{"formula": "trigonal Ni4Co3Fe3", "sg": "P3m1, trigonal", "xc": "GGA-PBEsol", "cell parameter a [Å]": 2.460, "lattice constant c [Å]": 20.20}
{"formula": "(100) monoclinic Ga2Zn2Mn3 surface", "sg": "C2/m, monoclinic", "case": "13.4 Å thick layer", "xc": "PET-OMat-S (machine-learned potential)", "surface energy [J/m²]": 1.15}
{"formula": "Sb6SSe3Te5", "sg": "P1", "case": "neutral Se vacancy (site 2 of 3), 30-atom cell, from the pure elements", "xc": "SevenNet-l3i5+D3(BJ) (machine-learned potential)", "formation energy E_f [eV]": 1.23}
{"formula": "(110) tetragonal TaNiO4 surface", "sg": "I41md, tetragonal", "case": "9.3 Å thick layer", "xc": "HSE06 hybrid DFT", "largest single-site spin moment (m_max) [μ_B]": 1.029}
{"formula": "(110) cubic Mg3Ba surface", "sg": "Fm-3m, cubic", "case": "22.0 Å thick layer", "xc": "GGA-PBEsol", "work function φ [eV]": 2.68}
{"formula": "tetragonal Al3N2P", "sg": "I-4m2, tetragonal", "case": "Ge-for-P substitution, 1-in-9 replacement", "xc": "GGA-PBEsol", "DOS within ~0.4 eV of E_F [states/eV per atom]": 0.100}
{"formula": "LaIr2SnSb", "sg": "P4/nmm", "xc": "r2SCAN meta-GGA", "formation energy from the elements [eV per atom]": -0.73}
{"formula": "orthorhombic Si2CGe", "sg": "Cmm2, orthorhombic", "case": "As-for-Ge substitution (site 2 of 2), dopant: As, 12.5%", "xc": "GGA-PBEsol", "DOS within ~0.4 eV of E_F [states/eV per atom]": 0.091}
{"formula": "Sr2Nb2O7", "sg": "C2/m", "xc": "GGA-PBEsol", "calculated electronic band gap [eV]": 4.02, "measured": "Sr2Nb2O7 (phase not stated): band gap 3.9 eV (indirect, with tail to 3.4 eV, photoelectrolysis quantum efficiency)"}
{"formula": "CdZn3S2Te2", "sg": "P3m1", "case": "(11-20) surface, 4.1 Å film", "xc": "HSE06 hybrid DFT", "average nearest-neighbor distance ⟨d_NN⟩ [Å]": 2.406, "film thickness (nucleus to nucleus) [Å]": 2.779, "minimum atomic pair distance r_min [Å]": 2.260}
{"formula": "Sc2Ni12P7", "sg": "P-6", "case": "Ta substituting for Sc (15-fold site), 1 in 4", "xc": "MS1", "DOS within ~0.4 eV of E_F [states/eV per atom]": 0.481}
{"formula": "(11-20) trigonal Ti2TaC3 surface", "sg": "P-3m1, trigonal", "case": "9.2 Å thick layer", "xc": "optB88-vdW", "DOS within ~0.2 eV of E_F [states/eV per atom]": 0.415}
{"formula": "Ca2Cu2Ga", "sg": "C2/c", "xc": "HSE12s", "DOS within ~0.2 eV of E_F [states/eV per atom]": 0.474}
{"formula": "(10-10) hexagonal Al3AuPt2Zr3 surface", "sg": "P-62m, hexagonal", "case": "11.8 Å thick layer", "xc": "GGA-PBEsol", "surface energy [J/m²]": 2.14}
{"formula": "monoclinic Hf3PTe3", "sg": "P21/m, monoclinic", "xc": "r²SCAN+SOC", "DOS within ~0.4 eV of E_F [states/eV per atom]": 0.350}
{"formula": "Pd6NiIn5", "sg": "Immm", "xc": "GGA-PBEsol", "remark": "without LO-TO splitting", "ω_max(Γ) [1/cm]": 197}
{"formula": "orthorhombic ordered CaSe0.25Te0.75", "sg": "Cmmm, orthorhombic", "case": "As-for-Se substitution, 1-in-4 replacement", "xc": "GGA-PBEsol", "energy of substitution [eV]": 2.66}
{"formula": "tetragonal AlAu", "sg": "P4/nmm, tetragonal", "case": "neutral missing Au atom, Al-rich limit, 32-atom supercell", "xc": "GGA-PBEsol", "formation energy E_f [eV]": 0.52}
{"formula": "monoclinic Nb3HfCN2", "sg": "C2, monoclinic", "xc": "r²SCAN+SOC", "DOS within ~0.4 eV of E_F [states/eV per atom]": 0.381}
{"formula": "B1 ZnO", "case": "Sc-for-Zn substitution, 1-in-27 replacement", "xc": "HSE06 hybrid DFT", "calculated max. energy gap near E_F [eV]": 2.549, "calculated gap between the highest occupied and lowest unoccupied levels [eV]": 0.000, "measured": "undoped ZnO (hexagonal): band gap 3.2 eV (300 K, direct)"}
{"formula": "orthorhombic HfFe2Si2", "sg": "Pbcm, orthorhombic", "xc": "PBEsol+DMFT", "calculated electronic band gap [eV]": 0.00}
{"formula": "monoclinic GaY4AsS2", "sg": "P2/m, monoclinic", "case": "neutral antisite Ga on the S sublattice (site 1 of 2), periodic cell with 32 atoms", "xc": "r²SCAN+D3(BJ)", "DOS within ~0.4 eV of E_F [states/eV per atom]": 0.381}
{"formula": "cubic antiperovskite SnSr3O", "case": "S-for-O substitution, 1-in-7 replacement", "xc": "HSE06 hybrid DFT", "calculated max. energy gap near E_F [eV]": 0.210, "calculated gap between the highest occupied and lowest unoccupied levels [eV]": 0.210}
{"formula": "cubic Ag3Te", "sg": "Pm-3m, cubic", "case": "Au-for-Ag substitution, 1-in-24 replacement", "xc": "r2SCAN meta-GGA", "DOS within ~0.4 eV of E_F [states/eV per atom]": 0.211}
{"formula": "trigonal GaRh3Sc2", "sg": "P-3m1, trigonal", "xc": "rMS-RPBEl", "remark": "doubtful: it includes the strain energy of another functional's geometry", "formation energy from the elements [eV per atom]": -0.98}
{"formula": "orthorhombic PtNb2Ta3", "sg": "Cmmm, orthorhombic", "xc": "GGA-PBEsol", "remark": "doubtful: the cell and its end members may not have kept one structure", "E_mix (ref. Nb5Pt and Ta5Pt, both Cmmm) [meV/atom]": -23.30}
{"formula": "trigonal Al2VTi3N2", "sg": "P3m1, trigonal", "xc": "r2SCAN meta-GGA", "calculated electronic band gap [eV]": 0.00}
{"formula": "tetragonal Al2GaCr", "sg": "I4/mmm, tetragonal", "case": "W-for-Cr substitution, 1-in-8 replacement", "xc": "PBEsol+DMFT", "largest lasting magnetic moment of any d shell in the paramagnetic regime [μ_B]": 1.927, "maximum equal-time d-shell moment [μ_B]": 2.603}
{"formula": "orthorhombic TaNa2CsSe2S2", "sg": "Fmm2, orthorhombic", "xc": "B1WC", "calculated electronic band gap [eV]": 3.17}
{"formula": "orthorhombic Zn5Pt5La2", "sg": "Pmmm, orthorhombic", "case": "neutral missing La atom (next to 6 Pt and 12 Zn), periodic cell with 24 atoms", "xc": "GGA-PBEsol", "DOS within ~0.4 eV of E_F [states/eV per atom]": 0.420}
{"formula": "triclinic Ni3PdTiZrHfAs4", "sg": "P1, triclinic", "case": "neutral As self-interstitial, 33 atoms per supercell, pure elements as reference", "xc": "HSE06 hybrid DFT", "remark": "doubtful: it includes the strain energy of another functional's geometry", "formation energy E_f [eV]": 1.95}
{"formula": "brownmillerite Al2Ca2O5", "case": "Ge-for-Al substitution (4-fold site), 1-in-8 replacement", "xc": "GGA-PBEsol", "net spin magnetisation per cell [μ_B]": 1, "largest single-site spin moment (m_max) [μ_B]": 0.165}